## KScSe2 (#127)
r²SCAN results
heat of formation: -1.5 eV per atom

## ZrPt7 (#225), +1.5% uniaxial strain along [111]
GGA-PBEsol results
volume: 16 Å^3/atom

## Co3Al2Se6 (#146)
GGA-PBEsol results
volume: 21 Å^3/atom

## NaCaIrH6 (#129), +0.8% biaxial strain in the (001) plane
GGA-PBEsol results
effective mass of electrons: 0.52 m₀